Computed values

Task: estimate the DFT (PBEsol) result for RhBa2 (space group P-3m1, no. 164).
Answer: lowest optical phonon at the zone centre (negative if imaginary) 10.96 cm⁻¹